DFT results

Q: What does rev-vdW-DF2 give for the reaction TiCpCl2* → TiCl2* + (Cp)* on Si/Ti-terminated C54-TiSi2(131) (axes a < b < c) (remark: this method puts whole depositions too far uphill)?
A: The reaction energy at infinite separation of the adsorbed species is -0.27 eV.

Q: What does RPBE//rev-vdW-DF2 give for the reaction Al(C2H5)3Cl* → Al(C2H5)2Cl* + C2H5* on Al/Cu-terminated θ-CuAl2(101) (remark: this method puts whole depositions too far uphill)?
A: The reaction energy at infinite separation of the adsorbed species is -0.71 eV.

Q: What does rev-vdW-DF2 give for the reaction Ir(C2H4)2(acac)* + H* → Ir(C2H4)2* + Hacac* on Ir(211) (Hacac: acetylacetone (enol), acac: acetylacetonate) (remark: this method puts whole depositions too far uphill)?
A: The reaction energy at infinite separation of the adsorbed species is -1.63 eV.

Task: estimate the rev-vdW-DF2//r2SCAN+rVV10 result for the etch step (*Ge)GeF3 + HCl(g) → *GeH + GeClF3(g) (HCl breaking the last Ge-Ge back bond; once the site has reacted with 2 F2) on fluorine-passivated Ge(100)-2×1 surface with one fluorine atom on each dimer atom (1.28 nm² slab model) (remark: not checked against measurements; may include the relief of strain in an etched pit; other bonds change too).
Answer: relative energy of the separated products (separated reactants = 0) 1.06 eV and final-state energy relative to the separated reactants (products still adsorbed) 0.54 eV

Task: estimate the rev-vdW-DF2//r2SCAN+rVV10 result for the reaction Cl* + H* → HCl(g) (recombinative desorption) at two bonded surface atoms (Ga-Cl and As-H) on otherwise clean GaAs(111)A with the 2×2 reconstruction (lateral cell area of 1.66 nm²) (remark: not checked against measurements).
Answer: E_rxn to fully separated products 0.85 eV, surface reaction energy excluding product desorption 0.63 eV and E_des (product) 0.22 eV

Q: What does RPBE//rev-vdW-DF2 give for the reaction Hf(N(CH3)2)2* + H* → Hf(N(CH3)2)* + HN(CH3)2* on Hf/N-terminated HfN(100) (remark: this method puts whole depositions too far uphill)?
A: The reaction energy at infinite separation of the adsorbed species is 1.65 eV.

Task: estimate the RPBE//r2SCAN+rVV10 result for the reaction O-Al(NMe2)2* + NH3 → O-Al(NH2)(NMe2)* + HNMe2 (co-reactant's ligand exchange; following O-H* + Al(NMe2)3 → O-Al(NMe2)2* + HNMe2; the grafted Al is bonded to one O and one OH of the surface) on α-cristobalite SiO2(101) at a hydroxyl coverage of 4.9 nm⁻² (one OH per silanol Si) (lateral cell size 1.63 nm²) (remark: not checked against measurements).
Answer: ΔE from infinitely separated reactants to infinitely separated products 0.37 eV, energy of reaction ΔE_r at the most favourable site studied (reactants and products both separated) -0.28 eV, energy change on going from infinitely separated reactants to surface-bound products, before any desorb -0.86 eV and energy cost of releasing the product molecule from the surface into the gas phase 1.22 eV

Q: What does rev-vdW-DF2 give for the decomposition of SiHCl3* to SiHCl2* + Cl* over Co/Si-terminated CoSi(100) in the presence of coadsorbed CO (3.4 nm⁻²) (lateral cell area: 1.17 nm²) (remark: not checked against measurements; an adsorbed state may be short-lived)?
A: The reaction energy at infinite separation of the adsorbed species is -0.41 eV.

Q: What does ωB97M-V//r2SCAN+rVV10 give for the etch step *Ti + *OH + HBr(g) → *Ti-Br + H2O(g) (HBr turning OH into H2O; once the site has reacted with 1 HBr) on clean anatase TiO2(001) (A = 1.28 nm² per surface cell) (remark: not checked against measurements; other bonds change too; the surface is metastable, as it has a lower form)?
A: The energy of reaction at the most favorable site found, from isolated reactants to desorbed products is -0.21 eV.

Q: What does r2SCAN+rVV10 give for the etch step ClF3(g) → ClF2 (on 1 As and 1 In) + F (on 1 In) (ClF3 breaking its Cl-F bond) on bare (110) surface of InAs (1.57 nm² slab model) (remark: not checked against measurements)?
A: The energy change on forming the product from the separated reactants is -3.78 eV.

Task: estimate the r2SCAN+rVV10 result for the reaction PH2* → PH* + H* (decomposition of an adsorbed fragment; the group's H moves to a surface Si atom that is three or more bonds from its site, and its P atom bonds to a surface Si atom that is bonded to its site) at two neighbouring rebonded atoms at a step's foot (Si-PH2 and Si-H) on otherwise clean Si(001)-2×1 with rebonded SB steps (4.73 nm² cell) (remark: not checked against measurements; a bare dimer is flat rather than buckled in some state; its electronic state is in doubt; the steps were kept buckled, though a level form with spins is lower in some methods).
Answer: ΔE_r to the product at the lowest-energy site found -1.08 eV

Q: What does rev-vdW-DF2//r2SCAN+rVV10 give for the etch step *RuCl3 + *Cl → RuCl4(g) (the Ru is an adatom, and takes Cl from the terrace) on Ru(10-10) + 6.5 Cl nm⁻² (terrace) (A = 0.92 nm² per surface cell) (remark: not checked against measurements; its electronic state is in doubt; r2SCAN+rVV10's magnetism here may be an artefact)?
A: The reaction energy excluding product desorption is 0.11 eV.

Task: estimate the rev-vdW-DF2 result for the decomposition of surface-bound BH2F to surface-bound BH2 and fluorine adatom on Rh(100) (remark: not checked against measurements).
Answer: reaction energy at infinite separation of the adsorbed species -1.40 eV

Task: estimate the rev-vdW-DF2 on r2SCAN+rVV10 geometries result for the reaction Ge-O + HCl → Ge-Cl + H-O of one molecule with one Ge-O bond in amorphous GeO2 (at one 1.75 Å bond picked for a low transition state, with the attacked Ge bonded to 4 O, and the leaving O to 2 Ge at an angle of 119° to the bond) (remark: the same calculation in r2SCAN+rVV10 missed its lab check on reaction energies; a learned potential made the glass).
Answer: E(product) − E(empty glass) − E(free molecule) -0.36 eV

Task: estimate the optB88-vdW//rev-vdW-DF2 result for the cleavage of CH3 from Si(CH3)3(OC(CH3)(CHC(CH3)(O))) to form Si(CH3)2(OC(CH3)(CHC(CH3)(O))) on Pt(111) (reactant and both products adsorbed) (remark: not checked against measurements).
Answer: reaction energy at infinite separation of the adsorbed species -1.05 eV

Q: What does RPBE//rev-vdW-DF2 give for H abstraction from NH3* to give NH2* and H* on Mo(321) bearing 1.2 PhEt per nm² (1.67 nm² cell, PhEt: ethylbenzene) (remark: not checked against measurements)?
A: The reaction energy at infinite separation of the adsorbed species is -1.32 eV.